DFT results

## UAl3 (Pm-3m), (111) surface, 12.2 Å film
LDA (VWN) results
remark: not the ground state; doubtful
near-Fermi-level density of states (DOS, window half-width ≈ 0.2 eV): 1.914 states/eV per atom
spin polarisation near the Fermi level: 48.80 %

## V5Al3 (I-4m2), (100) surface, 9.2 Å film
DFT (PBEsol) results
near-Fermi-level density of states (DOS, window half-width ≈ 0.2 eV): 0.939 states/eV per atom

## CaCu2In (Pmma), (001) face, 7.2 Å thick film
r2SCAN meta-GGA results
near-Fermi-level density of states (DOS, window half-width ≈ 0.2 eV): 0.672 states/eV per atom

## BiSb3Te6 (Imm2), (100) face, 6.5 Å thick film
SCAN+rVV10 results
remark: doubtful
near-Fermi-level density of states (DOS, window half-width ≈ 0.2 eV): 0.372 states/eV per atom

## ScPt2Si (Cmcm)
mBEEF results
near-Fermi-level density of states (DOS, window half-width ≈ 0.2 eV): 0.261 states/eV per atom

## PtNi2Ge4 (R-3m), (0001) face, 16.9 Å thick film
r2SCAN meta-GGA results
near-Fermi-level density of states (DOS, window half-width ≈ 0.2 eV): 0.333 states/eV per atom

## DyCuSn (P63mc)
DFT (PBEsol) results
remark: doubtful
near-Fermi-level density of states (DOS, window half-width ≈ 0.2 eV): 2.628 states/eV per atom

## RuPt3 (P4/mmm), (110) face, 3.9 Å thick film
r2SCAN meta-GGA results
remark: doubtful
near-Fermi-level density of states (DOS, window half-width ≈ 0.2 eV): 1.085 states/eV per atom